{"formula": "IrSSn3", "sg": "C2/c, #15", "xc": "r2SCAN shifted to the HSE06 gap", "n∞": 4.33, "ε∞": 18.8, "refractive index n (λ = 589 nm)": 4.63, "static electronic birefringence": 0.489, "refractive-index anisotropy at 589 nm": 0.836, "photon energy hν at the 1 per micron onset of direct absorption [eV]": 0.95}
{"formula": "INaNiO6", "sg": "P312, #149", "xc": "r2SCAN shifted to the HSE06 gap", "n∞": 2.16, "ε∞": 4.65, "refractive index n (λ = 589 nm)": 2.29, "static electronic birefringence": 0.320, "refractive-index anisotropy at 589 nm": 0.412, "Abbe number Vd": 10}
{"formula": "CaCl4RbTl", "sg": "I4mm, #107", "xc": "r2SCAN shifted to the HSE06 gap with spin–orbit coupling", "n∞": 1.73, "ε∞": 2.98, "refractive index n (λ = 589 nm)": 1.76, "static electronic birefringence": 0.037, "refractive-index anisotropy at 589 nm": 0.040, "Abbe number Vd": 29}
{"formula": "Cl6NaNpRb2", "sg": "P21/c, #14", "xc": "r2SCAN+rVV10 shifted to the HSE06 gap", "n∞": 1.63, "ε∞": 2.66, "refractive index n (λ = 589 nm)": 1.65, "static electronic birefringence": 0.015, "refractive-index anisotropy at 589 nm": 0.018, "Abbe number Vd": 45}